DFT results

crystal	symmetry	system	functional	result
gamma-CuTi-type TiAg	-	+0.75% biaxial strain parallel to (001)	PET-OMAD-S (machine-learned potential)	strain energy per atom 0.778 meV per atom; ⟨σ_∥⟩ (tension positive) 0.929 GPa
Zn₂GaAl₃O₈	Cm	uniaxial [001] strain of -3%	vdW-DF-C09	electron effective mass 0.29 m_e